First-principles data

Bi2OTe2 (space group No. 12) was studied in HSE06+D3(BJ), where its calculated band gap equals 0.43 eV.

In5AlAs6 (space group R3) was studied in MS-B86bl, where its calculated band gap equals 0.26 eV.